First-principles data

transition-state theory on RPBE with r2SCAN+rVV10's prefactor predicts that a C adatom on Au(100) (remark: the same calculation in r2SCAN+rVV10 missed its lab check on barriers) has a per-path rate constant for hopping in the lowest-barrier direction at 25 °C of 86000 s⁻¹, a per-path rate constant for hopping in the lowest-barrier direction at 100 °C of 3.1e+06 s⁻¹, a per-path rate constant for hopping in the lowest-barrier direction at 250 °C of 1.8e+08 s⁻¹ and a per-path rate constant for hopping in the lowest-barrier direction at 400 °C of 1.8e+09 s⁻¹.